Crystal & Case & Method & Remark & a-axis Born effective charge averaged over the La atoms [e] & Average Born effective charge of La along the b axis [e] & Born effective charge along c averaged over all La ions [e] & a-axis Born effective charge averaged over the Al atoms [e] & Average Born effective charge of Al along the b axis [e] & Born effective charge along c averaged over all Al ions [e] \\
\hline
perovskite-type LaAlO$_{3}$ & (001) film at -2% biaxial strain, space group I4/mcm, pseudocubic axes a ≤ b & PBEsol on r2SCAN+rVV10 geometries & not checked against measurements & 4.37 & 4.37 & 4.63 & 2.90 & 2.90 & 2.91 \\